{"formula": "MgPb₃S₂Se₂", "sg": "R-3m, no. 166", "xc": "r2SCAN", "directionally averaged hole effective mass (harmonic mean) [m_0]": 0.214}
{"formula": "AlNbO4", "sg": "P2/c", "xc": "TASK", "remark": "doubtful", "directionally averaged hole effective mass (harmonic mean) [m_0]": 2.060}
{"formula": "CdGa2HfO6", "sg": "P-3m1", "xc": "r2SCAN", "remark": "doubtful", "directionally averaged hole effective mass (harmonic mean) [m_0]": 2.066}
{"formula": "AsSe2", "sg": "C2/m", "case": "sheet, 3 layers", "xc": "r2SCAN+rVV10", "directionally averaged hole effective mass (harmonic mean) [m_0]": 0.285}
{"formula": "ordered WTe₁.₂₅S₀.₇₅", "sg": "Cm, no. 8", "xc": "LDA", "directionally averaged hole effective mass (harmonic mean) [m_0]": 1.787}
{"formula": "lithium niobate-type zinc metagermanate", "xc": "r2SCAN", "directionally averaged hole effective mass (harmonic mean) [m_0]": 2.458}
{"formula": "Al3B5N5P3", "sg": "Cm", "case": "sheet, 2 layers", "xc": "r2SCAN+D3(BJ)-ATM", "directionally averaged hole effective mass (harmonic mean) [m_0]": 0.308}
{"formula": "ordered Mg₀.₅Zn₀.₅S", "sg": "Cm, no. 8", "xc": "HSE06", "directionally averaged hole effective mass (harmonic mean) [m_0]": 0.566}
{"formula": "BaAl₃GaO₇ (barium aluminum gallium oxide)", "sg": "P6₃, no. 173", "xc": "PBEsol", "remark": "doubtful: two programs disagree under PBEsol", "directionally averaged hole effective mass (harmonic mean) [m_0]": 3.724}
{"formula": "Sn₂InSbTe₅", "sg": "Cmc2₁, no. 36", "xc": "vdW-DF-C09", "directionally averaged hole effective mass (harmonic mean) [m_0]": 0.327}
{"formula": "KLi2LuSb2", "sg": "P-3m1", "xc": "r2SCAN+rVV10+SOC", "directionally averaged hole effective mass (harmonic mean) [m_0]": 0.180}
{"formula": "Ba₂Zr₃O₈ (barium zirconium oxide)", "sg": "C2/m, no. 12", "xc": "r2SCAN+rVV10", "remark": "doubtful", "directionally averaged hole effective mass (harmonic mean) [m_0]": 2.755}
{"formula": "Cu2In3Ga3P4S4", "sg": "I222", "xc": "r2SCAN", "directionally averaged hole effective mass (harmonic mean) [m_0]": 0.360, "alloy formation enthalpy from the P-4m2 parent compounds CuIn₃P₂S₂ and CuGa₃P₂S₂ [meV atom⁻¹]": 7.652}
{"formula": "ZrTiSnS₆ (zirconium titanium tin sulfide)", "sg": "R3, no. 146", "xc": "rVV10", "remark": "doubtful: the gap is so narrow that the bands may be inverted", "directionally averaged hole effective mass (harmonic mean) [m_0]": 0.813}
{"formula": "ordered Cs₀.₂Rb₀.₈Br", "sg": "I4/mmm, no. 139", "xc": "r2SCAN+SOC", "directionally averaged hole effective mass (harmonic mean) [m_0]": 1.440}
{"formula": "SrZnOTe", "sg": "P6₃mc, no. 186", "xc": "r2SCAN+D4", "directionally averaged hole effective mass (harmonic mean) [m_0]": 0.346}
{"formula": "Al3In3PAs5", "sg": "P1", "xc": "r2SCAN", "directionally averaged hole effective mass (harmonic mean) [m_0]": 0.244, "alloy formation enthalpy from the R3 parent compounds In₆PAs₅ and Al₆PAs₅ [meV atom⁻¹]": 10.57}
{"formula": "ordered In₀.₅Ga₀.₅S", "sg": "Cm, no. 8", "xc": "mBEEF", "directionally averaged hole effective mass (harmonic mean) [m_0]": 0.438}
{"formula": "MgCuP (magnesium copper phosphide)", "sg": "P6₃mc, no. 186", "xc": "AM05", "directionally averaged hole effective mass (harmonic mean) [m_0]": 0.219}
{"formula": "GaSF", "sg": "Pnnm", "case": "sheet, 4 layers", "xc": "HISS", "remark": "doubtful", "directionally averaged hole effective mass (harmonic mean) [m_0]": 5.378}
{"formula": "HfSHBr", "sg": "R3m, no. 160", "xc": "LDA (VWN)", "directionally averaged hole effective mass (harmonic mean) [m_0]": 0.875}
{"formula": "CsSnSb (cesium tin antimonide)", "sg": "P6₃mc, no. 186", "xc": "WC", "directionally averaged hole effective mass (harmonic mean) [m_0]": 0.200}
{"formula": "SnZnS₂ (tin zinc sulfide)", "sg": "Cm, no. 8", "case": "free-standing 2D crystal, thickness 1 layer", "xc": "r2SCAN+D3(BJ)", "directionally averaged hole effective mass (harmonic mean) [m_0]": 0.770}
{"formula": "SrCa2O3", "sg": "P-3m1", "xc": "LDA (VWN)", "directionally averaged hole effective mass (harmonic mean) [m_0]": 0.859}